Calculated properties

## α-alumina, defect pair of La substituting for Al and Zr substituting for Al, q = -1, S = 1, approximate C1 symmetry
DD-PBE0 on HSE06 geometries results
net spin magnetization summed over all Al sites: 0.06 electrons
net spin magnetization summed over all La sites: 0.28 electrons
net spin magnetization summed over all O sites: 0.53 electrons
net spin magnetization summed over all Zr sites: 1.13 electrons

## w-aluminum nitride, Hf substituting for Al, spin-1/2 center with charge 0, near-Cs symmetry
r2SCAN on HSE06 geometries results
net spin magnetization summed over all Al sites: 0.35 electrons
net spin magnetization summed over all Hf sites: 0.32 electrons
net spin magnetization summed over all N sites: 0.34 electrons